Simulation summary

We ran PW91 on Bi1 In2 Sb1 (R3m) and found that its calculated energy band gap is 0.00 eV.